Relaxed structures from a DFT study of these cases:
- bulk polar (Pca21) HfO2; stress-free
- bulk rock-salt TiN; stress-free
- a shorted capacitor of polar (Pca21) HfO2 (001) between Ti-ended TiN(111) electrodes; 8 cation planes thick, rock-salt TiN strained to fit the film, abrupt single-domain model

They can include metastable forms, forms that only their symmetry keeps from distorting, and reference structures, such as a clean host or a free molecule. Many lattices were held, and may come from another functional. Learned potentials proposed many of the starting structures, and made any amorphous part.

A periodic stack of film and electrode (48 Hf, 30 N, 93 O and 40 Ti atoms), relaxed in r2SCAN+rVV10 with its third lattice vector free:
211
Lattice="5.2214 0 0 0 15.0354 0 -2.0597 7.2859 29.8044" pbc="T T T"
Hf 0.012 5.127 0.034
O 3.486 1.107 0.683
O 3.504 11.099 0.705
O 0.885 11.731 0.678
O 0.855 1.749 0.819
O 3.51 6.165 0.752
O 0.905 6.72 0.8
O 4.119 13.742 1.042
O 1.493 14.172 1.029
O 4.123 3.754 1.107
O 1.506 9.144 1.115
O 1.537 4.096 1.188
O 4.13 8.751 1.212
Hf 2.876 5.123 2.441
Hf 2.891 10.121 2.445
Hf 0.255 12.781 2.37
Hf 2.854 15.148 2.382
Hf 0.257 2.778 2.471
Hf 0.268 7.779 2.476
O 4.575 1.107 3.187
O 1.986 1.751 3.226
O 4.625 6.104 3.214
O 2.022 6.792 3.22
O 4.611 11.133 3.187
O 1.996 11.802 3.153
O 3.895 13.782 3.637
O 1.279 14.148 3.634
O 3.904 3.757 3.697
O 1.305 4.138 3.722
O 3.923 8.769 3.724
O 1.314 9.158 3.691
Hf 2.532 12.802 4.919
Hf -0.081 15.135 4.925
Hf 2.532 2.77 4.969
Hf -0.074 5.109 4.98
Hf 2.544 7.788 4.98
Hf -0.073 10.13 4.963
O 0.788 1.776 5.701
O 3.408 6.103 5.716
O 0.791 6.8 5.698
O 3.398 11.121 5.676
O 0.799 11.817 5.678
O 3.414 16.129 5.705
O 4.098 3.742 6.238
O 1.487 4.133 6.245
O 4.1 8.769 6.234
O 1.486 9.157 6.222
O 4.101 13.771 6.199
O 1.493 14.168 6.199
Hf 0.263 2.765 7.488
Hf 2.877 5.1 7.492
Hf 0.259 7.788 7.481
Hf 2.872 10.134 7.473
Hf 0.267 12.809 7.46
Hf 2.876 15.13 7.469
O 4.618 6.096 8.225
O 2.008 6.794 8.201
O 4.626 11.116 8.184
O 2.004 11.822 8.202
O 4.61 16.121 8.228
O 2.007 16.812 8.217
O 3.922 8.765 8.739
O 1.312 9.152 8.733
O 3.923 13.768 8.749
O 3.923 3.737 8.766
O 1.314 4.128 8.766
O 1.308 14.168 8.753
Hf 2.533 2.763 10.014
Hf -0.076 5.092 10.009
Hf 2.544 7.782 9.981
Hf -0.073 10.131 9.984
Hf 2.522 12.813 9.997
Hf -0.089 15.125 10.012
O 3.407 6.097 10.747
O 0.797 6.784 10.714
O 3.381 11.108 10.675
O 0.793 11.815 10.742
O 0.784 16.811 10.74
O 3.399 16.115 10.76
O 4.097 8.762 11.244
O 1.486 9.139 11.225
O 4.097 3.734 11.29
O 1.486 4.125 11.292
O 4.082 13.76 11.297
O 1.476 14.167 11.303
Hf 2.893 5.089 12.53
Hf 0.265 7.78 12.482
Hf 2.86 10.137 12.473
Hf 0.278 12.82 12.544
Hf 0.272 17.791 12.538
Hf 2.884 15.118 12.561
O -0.607 11.094 13.152
O -0.605 6.099 13.284
O 1.99 6.772 13.259
O 1.984 11.798 13.321
O -0.608 16.109 13.308
O 2.009 16.82 13.274
O 1.347 9.174 13.71
O 3.971 3.704 13.82
O 1.354 4.158 13.823
O 3.946 8.737 13.751
O 3.951 13.729 13.856
O 1.347 14.199 13.866
Hf 2.476 7.83 15.002
Hf -0.159 10.112 14.97
Hf -0.126 5.061 15.074
Hf 2.434 12.825 15.137
Hf -0.184 15.071 15.132
Hf 2.467 17.833 15.081
O 3.879 11.54 15.784
O 3.797 6.474 15.92
O 1.156 16.47 15.948
O 1.185 6.431 15.986
O 3.772 16.465 15.99
O 1.085 8.899 16.119
O 1.202 11.404 16.057
O 3.731 9.022 16.239
O 1.174 18.951 16.335
O 3.764 19.004 16.312
O 1.063 13.922 16.407
O 3.671 13.989 16.415
Hf 2.511 5.391 17.313
Hf -0.153 7.658 17.323
Hf -0.169 12.465 17.35
Hf 2.421 15.371 17.439
Hf -0.161 17.688 17.424
Hf 2.267 9.985 17.491
O 3.283 11.543 18.498
O 0.628 15.978 18.509
O 3.216 17.235 18.454
Ti -1.326 6.906 19.835
Ti 1.316 8.425 19.807
Ti -1.24 9.957 19.843
Ti 1.268 5.404 19.89
Ti 1.401 11.49 19.86
Ti -1.323 12.915 19.937
Ti 1.276 14.51 19.941
Ti -1.211 15.925 19.889
Ti 1.415 17.45 19.864
Ti -1.33 18.872 19.88
N -0.47 5.403 20.952
N 2.171 6.901 20.957
N -0.421 8.419 20.974
N 2.215 9.935 21.001
N -0.389 11.454 20.998
N 2.183 12.975 21.011
N -0.43 14.433 21.039
N 2.224 15.947 21.048
N -0.401 17.452 21.033
N 2.178 18.96 21.013
Ti 0.438 6.927 22.167
Ti 3.047 8.414 22.163
Ti 0.447 9.928 22.171
Ti 3.071 11.435 22.206
Ti 0.479 12.938 22.199
Ti 3.089 14.447 22.217
Ti 0.443 15.957 22.243
Ti 3.036 17.462 22.247
Ti 0.454 18.964 22.201
Ti 3.068 20.45 22.183
N -1.302 6.915 23.425
N 1.312 8.41 23.415
N -1.289 9.911 23.417
N 1.323 11.415 23.427
N -1.285 12.936 23.43
N 1.335 14.459 23.447
N 1.314 20.454 23.44
N -1.277 15.97 23.459
N 1.322 17.462 23.471
N -1.288 18.955 23.454
Ti 2.185 6.924 24.68
Ti -0.411 8.406 24.663
Ti 2.199 9.909 24.654
Ti -0.442 11.424 24.661
Ti 2.187 12.918 24.668
Ti -0.423 14.45 24.687
Ti 2.225 15.958 24.701
Ti -0.401 17.459 24.725
Ti 2.194 18.958 24.72
Ti -0.435 20.459 24.696
N 3.044 11.422 25.835
N 0.483 12.937 25.82
N 3.094 14.437 25.846
N 0.474 6.903 25.884
N 3.041 8.412 25.861
N 0.409 9.909 25.879
N 0.45 15.961 25.917
N 3.062 17.467 25.91
N 0.436 18.957 25.912
N 3.09 20.466 25.926
Ti 1.322 11.416 26.936
Ti -1.246 12.937 26.902
Ti 1.371 14.443 26.929
Ti -1.246 6.97 26.992
Ti 1.261 8.398 27.024
Ti -1.423 9.915 27.006
Ti -1.28 18.962 27.05
Ti 1.354 20.433 26.982
Ti -1.341 15.951 27.071
Ti 1.34 17.465 27.08
O 2.27 12.901 28.107
O -0.34 14.332 28.118
O -0.451 8.538 28.287
O 2.021 9.991 28.286
O -0.587 11.416 28.364
O 2.05 15.868 28.402
Hf 3.131 7.432 29.728
Hf 0.417 9.958 29.683
Hf 3.105 17.41 29.73
Hf 0.516 19.988 29.733
Hf 0.535 15.089 29.786

A periodic stack of film and electrode (48 Hf, 30 N, 93 O and 40 Ti atoms), relaxed in r2SCAN+rVV10 with its third lattice vector free:
211
Lattice="5.2214 0 0 0 15.0354 0 -2.1601 -0.3761 29.9461" pbc="T T T"
Hf 2.548 2.556 0.024
Hf 2.559 7.432 0.002
Hf 5.141 14.921 0.032
O 3.463 0.892 0.714
O 3.496 5.795 0.709
O 0.882 6.43 0.72
O 3.503 10.848 0.687
O 0.892 11.527 0.697
O 0.842 1.537 0.773
O 4.1 8.435 1.097
O 1.489 8.878 1.106
O 4.098 13.495 1.127
O 1.487 13.937 1.098
O 1.481 3.875 1.242
O 4.096 3.476 1.253
Hf 0.264 7.497 2.437
Hf 2.879 9.851 2.427
Hf 0.273 12.524 2.437
Hf 0.272 2.512 2.522
Hf 2.891 4.84 2.511
Hf 2.859 14.889 2.451
O 4.612 0.81 3.183
O 2.016 1.52 3.229
O 4.627 5.835 3.215
O 2.017 6.543 3.174
O 4.622 10.842 3.15
O 2.016 11.538 3.155
O 3.921 8.491 3.674
O 1.307 8.883 3.673
O 3.915 13.503 3.68
O 1.307 13.896 3.676
O 3.932 3.478 3.769
O 1.328 3.888 3.764
Hf 2.531 2.518 5.03
Hf -0.078 4.844 5.025
Hf 2.538 7.524 4.972
Hf -0.073 9.853 4.957
Hf 2.538 12.534 4.961
Hf -0.077 14.869 4.975
O 0.782 11.559 5.649
O 3.399 0.811 5.687
O 0.776 1.536 5.702
O 3.39 5.826 5.702
O 0.79 6.549 5.684
O 3.396 10.831 5.653
O 4.096 8.485 6.216
O 1.481 8.897 6.215
O 4.091 13.496 6.216
O 1.484 13.907 6.213
O 4.084 3.476 6.285
O 1.472 3.888 6.285
Hf 0.272 2.52 7.536
Hf 2.882 4.845 7.535
Hf 0.266 7.524 7.497
Hf 2.879 9.855 7.477
Hf 0.267 12.537 7.476
Hf 2.873 14.873 7.494
O -0.589 0.808 8.185
O 2.025 1.545 8.211
O -0.587 5.821 8.214
O 2.021 6.555 8.191
O -0.588 10.829 8.163
O 2.026 11.566 8.155
O 3.932 8.486 8.742
O 1.324 8.9 8.744
O 3.935 13.498 8.737
O 1.321 13.909 8.733
O 3.94 3.476 8.804
O 1.33 3.891 8.807
Hf 2.531 7.528 10.013
Hf -0.084 9.853 9.995
Hf 2.534 12.538 9.986
Hf -0.074 14.874 10.002
Hf 2.529 2.533 10.061
Hf -0.085 4.837 10.062
O 3.385 0.8 10.676
O 0.771 1.546 10.727
O 3.38 5.824 10.74
O 0.77 6.568 10.683
O 3.379 10.826 10.672
O 0.766 11.572 10.651
O 1.47 13.906 11.243
O 4.079 3.47 11.331
O 1.47 3.902 11.338
O 4.074 8.49 11.259
O 1.467 8.904 11.27
O 4.083 13.499 11.253
Hf 0.252 7.528 12.506
Hf 2.879 9.861 12.516
Hf 0.262 12.517 12.487
Hf 2.866 14.869 12.489
Hf 0.289 2.514 12.582
Hf 2.896 4.864 12.598
O 2.03 11.583 13.137
O -0.599 0.781 13.206
O 2.076 1.564 13.19
O -0.533 5.795 13.205
O 1.999 6.588 13.218
O -0.573 10.804 13.153
O 3.929 8.47 13.788
O 1.296 8.911 13.807
O 3.912 13.477 13.777
O 1.32 13.899 13.76
O 3.994 3.443 13.851
O 1.376 3.915 13.872
Hf 2.468 7.631 15.042
Hf 2.492 12.499 15.021
Hf -0.121 14.763 14.997
Hf 2.532 2.532 15.089
Hf -0.108 4.827 15.112
Hf -0.142 9.857 15.063
O 0.872 1.419 15.525
O 3.398 5.88 15.479
O 3.309 10.77 15.58
O 0.734 11.576 15.646
O 3.65 1.015 15.985
O 1.011 6.332 16.055
O 3.967 8.458 16.336
O 3.962 13.513 16.338
O 1.386 13.916 16.306
O 3.914 3.602 16.38
O 1.292 3.71 16.408
O 1.306 8.885 16.391
Hf -0.032 2.181 17.264
Hf 2.522 5.151 17.293
Hf 0.243 12.556 17.539
Hf 2.845 9.761 17.645
Hf 2.757 14.779 17.634
Hf 0.107 7.561 17.676
O -0.965 5.905 17.946
O 1.609 1.32 18.1
O -1.072 11.206 18.108
O 1.56 11.237 18.446
O -1.027 1.021 18.612
O 2.964 3.926 18.897
Ti -1.157 5.622 19.933
Ti 1.363 1.02 20.071
Ti -1.22 2.577 20.096
Ti 1.435 4.053 20.135
Ti 1.395 10.088 20.133
Ti -1.233 11.601 20.057
Ti 1.449 13.076 20.107
Ti 1.431 7.109 20.179
Ti -1.224 8.582 20.184
Ti -1.172 14.579 20.157
N 2.251 2.537 21.207
N -0.368 4.079 21.206
N 2.297 5.565 21.22
N -0.347 10.091 21.222
N -0.314 1.071 21.256
N -0.314 7.069 21.277
N 2.271 8.605 21.288
N 2.295 11.563 21.254
N -0.317 13.064 21.257
N 2.291 14.595 21.262
Ti 3.142 1.075 22.427
Ti 0.546 2.542 22.443
Ti 3.13 4.082 22.412
Ti 0.507 5.587 22.43
Ti 3.17 7.058 22.436
Ti 0.537 11.582 22.437
Ti 3.15 13.086 22.436
Ti 0.548 14.577 22.428
Ti 0.538 8.58 22.47
Ti 3.152 10.085 22.469
N 1.408 1.053 23.669
N -1.215 2.563 23.67
N 1.399 4.069 23.67
N -1.208 5.569 23.672
N 1.411 7.071 23.679
N -1.203 8.577 23.701
N 1.401 10.083 23.704
N -1.201 11.587 23.693
N 1.422 13.077 23.683
N -1.192 14.579 23.673
Ti -0.328 1.047 24.901
Ti 2.275 2.566 24.905
Ti -0.339 4.073 24.888
Ti 2.269 5.561 24.922
Ti -0.347 7.07 24.938
Ti 2.28 8.578 24.941
Ti -0.317 10.078 24.946
Ti 2.289 11.577 24.942
Ti -0.33 13.075 24.941
Ti 2.277 14.601 24.92
N 3.152 1.043 26.08
N 0.522 2.558 26.102
N 3.11 4.078 26.112
N 0.533 5.584 26.105
N 0.543 8.577 26.146
N 3.13 10.077 26.133
N 0.519 11.579 26.131
N 3.174 13.088 26.144
N 0.576 14.571 26.122
N 3.168 7.054 26.154
Ti 1.393 1.06 27.215
Ti -1.276 2.552 27.206
Ti -1.177 5.519 27.239
Ti 1.428 7.074 27.203
Ti -1.2 8.582 27.244
Ti 1.452 13.055 27.241
Ti -1.151 14.633 27.214
Ti 1.31 4.078 27.256
Ti 1.386 10.094 27.292
Ti -1.214 11.564 27.288
O -0.299 1.116 28.368
O 2.095 2.703 28.615
O -0.52 3.91 28.597
Hf 3.005 4.428 29.931
Hf 3.043 9.512 29.935
Hf 0.433 12.118 29.93
